Computed values

r2SCAN+rVV10 gives In2Ga3Al3Sb8 in P3m1, no. 156 (remark: doubtful: it includes the strain energy of another functional's geometry) an E_form of -0.18 eV per atom.